Calculated properties

Cu3Au5 (I4/mmm), -0.8% uniaxial strain along [110] by EAM (force field) -> volume 15 Å³ per atom
Pt₃Ru₇ (No. 38), +1.2% [001] uniaxial strain by PET-MAD-S 1.6 (machine-learned potential) -> energy relative to the unstrained cell 1.995 meV/atom, uniaxial stress, positive in tension 3.933 GPa
AlCl₃ (No. 12), biaxially strained by +2.4% in the (001) plane, cell otherwise fixed by LDA -> hole mass (harmonic mean over directions) 1.614 m_e
Al₂NiPt (No. 4), (010)-plane biaxial strain: -1.6% by PBEsol -> volume 13 Å³ per atom
BiCdGeP (No. 160) by r²SCAN (remark: doubtful) -> density of states within about 0.2 eV of the Fermi level 0.243 states/eV per atom
CrPtO2 (C2/m), -2% biaxial strain in the (010) plane by CHGNet 0.3.0 (machine-learned potential) -> volume 12 Å³ per atom
ordered Sn₀.₂₅Si₀.₇₅O₂ (No. 156) by PBE -> computed smallest direct gap 3.061 eV
YTaBr7Cl (P1), -1.2% biaxial strain in the (100) plane by LDA -> computed band gap 1.4 eV
O₃PbTi (No. 221), keeping the PbHfO₃ lattice by LDA -> shear modulus (Hill average) 63.00 GPa, Young's modulus (Hill average) 155.6 GPa, elastic constant C11 154.6 GPa, elastic constant C12 69.39 GPa, elastic constant C44 81.91 GPa [measured: unstrained O3PbTi (P4mm): Young's modulus = 81 GPa (298 K); unstrained O3PbTi (cubic paraelectric, Pm-3m): C11 = 234 GPa (783 K), C44 = 62 GPa (783 K)]
Li₂NbO₆Ta (No. 148), +2.4% [0001] uniaxial strain by MACE-MPA-0 (machine-learned potential) -> volume 11 Å³ per atom
ordered Zr₀.₅Ti₀.₅Si (No. 11), (010)-plane biaxial strain: -0.5% by PBE -> longest distance from Si to its first shell of neighbours 2.846 Å, strain normal to the (010) plane 0.376 %
As2Te3, sheet, +2.4% biaxial strain in its plane by r²SCAN -> hole mass (harmonic mean over directions) 0.352 m_e, energy relative to the unstrained cell 6.464 meV/atom, mean in-plane stress, positive in tension 1.002 N/m